| Formula | Symmetry | Case | Theory | Result |
|---|---|---|---|---|
| Lu3Ir2Ge3 | Cmcm, no. 63 | 193Ir Mössbauer spectroscopy | r²SCAN | isomer shift against Ir metal (Ir) 0.53 mm/s |
| Rh8Ir2Pt | C2/m, no. 12 | 193Ir Mössbauer spectroscopy | r²SCAN | isomer shift against Ir metal (Ir) 0.67 mm/s |
| NbNi3Au2 | Cmmm | - | r²SCAN | interband ε2 (3 eV) 21; interband ε2 (5 eV) 7.0 |
| Sc5NbRu6 | Immm, no. 71 | - | r²SCAN | nearest neighbours (Nb–Ru) 2.69 Å; nearest neighbours (Sc–Ru) 2.73 Å |
| Sr5Ni2Sb | I4/mcm, no. 140 | - | r²SCAN | computed band gap with spin-orbit coupling 0.00 eV |
| Sc2HfZn5 | I4/mmm, no. 139 | - | r²SCAN | interband ε2 (3 eV) 15; interband ε2 (5 eV) 8.6 |
| Bi2MgO5 | P21/c, no. 14 | - | r²SCAN | elastic constant (C44) 37.4 GPa; elastic constant (C55) 26.4 GPa; elastic constant (C66) 35.0 GPa; elastic constant (C15) -1.0 GPa; elastic constant (C25) 1.7 GPa; elastic constant (C35) 26.2 GPa |
| C8H2CdCl2O4 | P21/c | - | r2SCAN+rVV10 | mean electron effective mass 5.30 electron masses |
| Cu3Au2Zn4 | C2/m, no. 12 | - | r²SCAN | states at the Fermi level 0.27 per eV per atom |
| Ti3Mo2Ir | Cmmm, no. 65 | - | r²SCAN | nearest neighbours (Ti–Ir) 2.69 Å; nearest neighbours (Ti–Mo) 2.70 Å |
| NaPuCl6 | P-31m, no. 162 | - | r2SCAN+rVV10 | hole mass (in the ab plane) 13 m_e; hole mass (along c) 9.4 m_e |
| CrMnIr6 | P4/mmm, no. 123 | - | r²SCAN | site moments (Cr) 2.10 μB; site moments (Mn) 3.38 μB |